According to r2SCAN, Ga3AsP2 [P3m1] has an electron effective mass m* of 0.28 mₑ.